DFT results

Be<sub>4</sub>Zn<sub>2</sub>Se<sub>5</sub>Te in #156
functional: PET-OMat-S (machine-learned potential)
shear modulus (Hill average): 37.59 GPa
Young's modulus (Hill average): 93.78 GPa
elastic constant C11: 110.8 GPa
elastic constant C12: 37.18 GPa
elastic constant C13: 29.28 GPa
elastic constant C33: 145.6 GPa